Computed values

orthorhombic Ag2Cd in Cmcm
functional: isotropic Eliashberg theory in PBEsol
isotropic Eliashberg T_c: 0.0 K

Pd2AgH2 in I4/mmm
functional: isotropic Eliashberg theory in r2SCAN
isotropic Eliashberg T_c: 0.0 K

cubic Zr2RuCu in Fm-3m
functional: isotropic Eliashberg theory in PBEsol
isotropic Eliashberg T_c: 3.9 K

orthorhombic YAlSn in Cmcm
functional: isotropic Eliashberg theory in r2SCAN
isotropic Eliashberg T_c: 0.0 K